First-principles data

## Ca₃Zn₂Ga in P4/mmm
r2SCAN results
formation energy: -0.32 eV/atom

## Al₇P₄SbAs₂ in P1
HSE06 results
remark: doubtful: it includes the strain energy of another functional's geometry
energy of mixing from Al7P4Sb3 and Al7P4As3 in the R3 structure: 5.657 meV/atom

## CsYCdCl₆ in P312
PBEsol results
volume: 34.3 Å³/atom

## YLaAl₄ in F-43m, in the YScAl₄ lattice
r2SCAN results
lowest optical phonon at the zone centre (negative if imaginary): 152.4 cm⁻¹

## wurtzite MgSe in P6₃mc, ε_[11-20] = -0.75%, uniaxial
PBEsol on HSE06 bands + spin-orbit coupling results
electron mobility at 300 K (mean over directions): 298.1 cm²/(V s)
electron mobility at 300 K (along the stress): 304.2 cm²/(V s)
electron mobility at 300 K (across the stress, on average): 295.0 cm²/(V s)
hole mobility at 300 K (mean over directions): 16.44 cm²/(V s)
hole mobility at 300 K (along the stress): 15.07 cm²/(V s)
hole mobility at 300 K (across the stress, on average): 17.12 cm²/(V s)

## HfPd₂Al in P6₃/mmc
HISS results
density of states within about 0.2 eV of the Fermi level: 0.389 states/eV per atom

## MgZn₂CdSTe₃ in Pm
HSE06 results
formation energy: -0.77 eV/atom

## Ti2VBi in P4/mmm
LDA results
formation energy: -0.10 eV/atom

## TaVMn₄Ga₂ in I4/mmm
r2SCAN results
remark: doubtful
density: 8.672 g/cm³
mean distance to the nearest neighbour: 2.641 Å
lattice constant a: 5.985 Å
lattice constant c: 6.320 Å
mean distance from Ta to its 14 nearest neighbours: 2.815 Å
mean distance from V to its 14 nearest neighbours: 2.815 Å

## ErPtP in F-43m
PBEsol+SOC results
net magnetic moment: 0.89 μB/atom

## Rb₂ZnSnTe₄ in I-42m
PBEsol results
remark: doubtful
static dielectric constant: 11.9

## Ta₄W₅ in P-3m1
r2SCAN results
lattice constant a: 4.559 Å
lattice constant c: 8.355 Å
density: 18.14 g/cm³
mean distance to the nearest neighbour: 2.735 Å

## Ge5Si3 in Pm
r2SCAN results
computed smallest direct gap: 0.555 eV

## ordered Sn₀.₂₅Si₀.₇₅O₂ in C2/m
LAK results
computed band gap: 4.50 eV

## SrPt₃Ga₄ in P4/mmm
PBEsol results
formation energy: -0.71 eV/atom

## Rb₂PdS₂ in Immm, ε_[100] = +1%, uniaxial
r2SCAN results
energy relative to the unstrained cell: 0.754 meV/atom
uniaxial stress, positive in tension: 0.911 GPa

## CuNiGaAl in P4mm
PBEsol results
lowest optical phonon at the zone centre (negative if imaginary): 131.1 cm⁻¹
resistivity from phonons at 300 K (in the basal plane): 7.805 μΩ cm
resistivity from phonons at 300 K (along c): 9.553 μΩ cm
electron-phonon coupling constant λ: 0.322
electrons' mean free path at 300 K: 14.46 nm

## BaSrZn₂SiAl in P3m1
HSE06 results
remark: doubtful: the average over energy may be far from the value at the Fermi level itself, and can even change the other way
density of states within about 0.2 eV of the Fermi level: 0.412 states/eV per atom

## InAl₄Sb₃As₂ in I-4m2
PET-OMAD-S (machine-learned potential) results
lowest optical phonon at the zone centre (negative if imaginary): 48.25 cm⁻¹

## Rb₄HCl₂Br in P2/m
HSE06 results
computed smallest direct gap: 4.744 eV

## ZrZnIn₂ in P4/mmm
r2SCAN results
density of states within about 0.2 eV of the Fermi level: 0.240 states/eV per atom
mean Fermi velocity: 8.903 10⁵ m/s

## GaSb₃STe₅ in R3m, at 4 GPa
r2SCAN+rVV10 results
lattice constant a: 4.070 Å
lattice constant c: 56.86 Å
density: 6.747 g/cm³
mean distance to the nearest neighbour: 2.854 Å
shortest distance from Te to its first shell of neighbours: 2.732 Å
longest distance from Te to its first shell of neighbours: 3.133 Å

## Bi₄Sb₂S₃ in P-3m1
rVV10 results
remark: without LO-TO splitting
highest zone-center phonon frequency: 206 cm-1

## Ga₂O₃ in R-3
r2SCAN results
elastic constant C33: 257.5 GPa
elastic constant C44: 69.13 GPa
Poisson's ratio (Hill average): 0.284
longitudinal speed of sound in a polycrystal: 7.144 km/s
transverse speed of sound in a polycrystal: 3.922 km/s
elastic Debye temperature: 600.6 K
experimental value: Ga2O3 (C2/m): Debye temperature 738 K; Ga2O3 (β, C2/m): Poisson's ratio 0.295 (single crystal)